4H-SiC (P63mc), Ru on Si's site, 4H polytype, charge +1, spin 1/2, on the hexagonal site of Si, about C1 symmetry, nucleus: Ru with 4 C at 1.95 to 1.97 Å, part of the defect and with the most spin
functional: hybrid DFT (HSE06)
remark: not checked against measurements; sensitive to the k-mesh; rough, as it's sensitive to the k-mesh; the sign means little, as η is near 1
¹⁰¹Ru quadrupole coupling constant CQ: -154 MHz
nuclear quadrupole coupling asymmetry η: 0.91

bixbyite indium oxide, ruthenium substitutional on indium (RuIn), charge +1, spin 1, on the In site with 6 O at a mean 2.18 Å, about Ci symmetry, nucleus: Ru with 6 O at 1.97 to 2.05 Å, part of the defect and with the most spin
functional: hybrid DFT (HSE06)
remark: not checked against measurements
¹⁰¹Ru quadrupole coupling constant CQ: 156 MHz
nuclear quadrupole coupling asymmetry η: 0.14